DFT results

Zn2SnGeP4 (I-4), +1.2% shear strain between [100] and [001] | DFT-r2SCAN | mean distance to the nearest neighbour: 2.370 Å | shortest distance from P to its first shell of neighbours: 2.339 Å | longest distance from P to its first shell of neighbours: 2.513 Å
Al3GaS2Se4 (Cm) | DFT-r2SCAN (remark: doubtful: two programs disagree under PBEsol) | mean distance to the nearest neighbour: 2.293 Å
CoPt3 intermetallic (Pm-3m), shear strain of +1.2% between the [110] and [001] directions | DFT-r2SCAN | mean distance to the nearest neighbour: 2.725 Å | shortest distance from Pt to its first shell of neighbours: 2.725 Å | longest distance from Pt to its first shell of neighbours: 2.748 Å
In2GaP2As (Cm), constrained to the In2GaP2Sb lattice | DFT-r2SCAN | mean distance to the nearest neighbour: 2.511 Å | mean distance from the As site to its 4 nearest neighbours: 2.638 Å